Simulation summary

* Si(111), with one H on each top Si atom, then modified (H replaced by Cl: 7.8 per nm²), recoil ejection of Cl from the surface, kick along the outward normal to the Cl atom, which has 1 Cl-Si bond to the surface and is outermost, 1.15 nm² cell at 0 K: r²SCAN (remark: Bader's method divides the host's own bonds unreliably) mean Bader charge of the Si bonded to it (before the kick) 0.62 e